Computed values

L12 Al3Li; HSE06+D3; isotropic shear modulus 55.6 GPa; isotropic Young's modulus 134 GPa; isotropic Poisson's ratio 0.209; elastic constant C11 167 GPa; elastic constant C12 32.0 GPa; elastic constant C13 32.0 GPa
LaRh in Cmcm; rev-vdW-DF2; volume 23.3 Å³/atom